{"compound": "amorphous In-Ga oxide (In:Ga = 1:5)", "system": "O atom (bonded to 1 In and 2 Ga; 3.06 Å from the defect) at interstitial H (charge +1; as a hydroxyl; nearest metals Ga at 2.3 Å, Ga at 2.5 Å, Ga at 2.6 Å, Ga at 2.7 Å and Ga at 2.9 Å)", "method": "HSE06 on r2SCAN geometries", "remark": "such values missed their lab check; a learned potential made the glass", "nuclear quadrupole coupling constant C_Q of ¹⁷O [MHz]": 6.07}
{"compound": "gas-phase abstraction pathway from B(CH3)3 + CH3 to B(CH2)(CH3)2 + CH4", "method": "PBE0-D3(BJ)//ωB97X-D3(BJ)", "remark": "the same calculation in ωB97M-V missed its lab check on activation energies", "ΔH‡(298 K) relative to separated reactants on the doublet surface [kJ mol⁻¹]": 23.4}
{"compound": "β-Ga2O3", "system": "Mg replacing Ga complexed with C replacing O (Mg(Ga)–C(O)), charge +2, spin 1/2, on the O site with 3 Ga at a mean 1.91 Å and the Ga site with 6 O at a mean 2.00 Å, about C1 symmetry, nucleus: O with 1 C at 1.37 Å and 2 Ga at 1.94 to 2.19 Å, 1.37 Å from the atom with the most spin", "method": "HSE", "p contribution to the site's PAW-sphere spin magnetisation [electrons]": 0.055}
{"compound": "α-cristobalite SiO2(101) with 4.9 single Si-OH groups per nm²", "system": "reaction O-TaCl4* + AlHMe2 → O-TaHCl3* + AlMe2Cl (ligand swap with a co-reactant; following O-H* + TaCl5 → O-TaCl4* + HCl; the grafted Ta is bonded to one O and one OH of the surface), periodic surface cell, 1.63 nm²", "method": "transition-state theory on ωB97M-V//r2SCAN+rVV10", "remark": "not checked against measurements; the products lie above the transition state; the saddle may be that of another motion", "lg(r/s⁻¹) per free surface site, gas → TS, 1 Torr, 400 °C": 4.6, "lg(k/s⁻¹), adsorbed state → TS, at 100 °C": 5.1, "lg(k/s⁻¹), adsorbed state → TS, at 200 °C": 6.8, "lg(k/s⁻¹), adsorbed state → TS, at 300 °C": 7.8, "lg(k/s⁻¹), adsorbed state → TS, at 400 °C": 8.6}
{"compound": "Ca-doped GaAs (F-43m, 6.25% of Ga sites substituted, 1.4×10²¹ cm⁻³)", "system": "periodic charge-neutral doping, pristine r2SCAN lattice constants, SOC not included", "method": "HSE06 on r2SCAN geometries", "remark": "not checked against measurements", "distance of the Fermi level below the top of the valence band when as many holes are added to the undoped host's rigid bands [eV]": 0.354, "density of states at E_F with the host bands unperturbed and E_F shifted to give the same hole concentration [per eV per cm³]": 6.2e+21}
{"compound": "β-Si3N4", "space_group": "P63/m", "system": "C on Si's site next to Ge on Si's site, net spin 1 μB at charge +1 and 0 μB at charge 0, in a metastable form at charge 0", "method": "HISS", "remark": "from an extrapolated curve; such values missed their lab check", "lattice relaxation energy in charge state +1, starting from the relaxed structure of charge state 0 [eV]": 1.69}
{"compound": "non-passivated (11-20) surface of 4H-SiC", "system": "surface Si atom (bonded to 3 C, and to O of the adsorbate; 0.1 Å below the adsorbate-free surface's top heavy atom) beside intact adsorbed EtOH, areal coverage of 0.93 per square nanometer", "method": "HSE06 ΔSCF on r2SCAN+rVV10 geometries", "remark": "at best metastable, as a reacted form is lower", "Si 2p3/2 binding energy (referenced to the vacuum level of the adsorbate-free surface, calibrated to one measured line) [eV]": 105.77, "Si 2p3/2 chemical shift referenced to the substrate's own Si 2p3/2 line [eV]": 0.21}
{"compound": "initially bare Co(0001), after adsorbing 19.0 Cl per nm²", "system": "reaction Cl(g) → Cl(surface), 0.63 nm² cell", "method": "RPBE//r2SCAN+rVV10", "remark": "r2SCAN+rVV10 missed its lab check; a lower structure may exist; a rebuilt layer, which a real surface needn't reach; its electronic state is in doubt", "mean ΔE_rxn from zero up to this coverage [eV]": -2.27}